Computed values

## Hf4AgN2S [P-6m2]
GGA-PBEsol results
lowest zone-center optical phonon frequency (negative if imaginary): 59.35 cm^-1
e-ph resistivity at 300 K (I ∥ ab): 32.81 uOhm cm
ρ_ph(300 K) along c: 79.25 uOhm cm
electron-phonon mass enhancement parameter λ: 0.524
electronic mean free path at T = 300 K: 4.271 nm